[HSE06 + SOC] LiSrSbS3 (P21/c), electrons: maximum PF/τ at 300 K = 3.7 ×10¹⁰ W/(m K² s), maximum PF/τ at 600 K = 9.9 ×10¹⁰ W/(m K² s), maximum PF/τ at 900 K = 17 ×10¹⁰ W/(m K² s)
[r2SCAN + SOC] V2WO8 (Cm), electrons: maximum PF/τ at 300 K = 11 ×10¹⁰ W/(m K² s), maximum PF/τ at 600 K = 23 ×10¹⁰ W/(m K² s), maximum PF/τ at 900 K = 29 ×10¹⁰ W/(m K² s)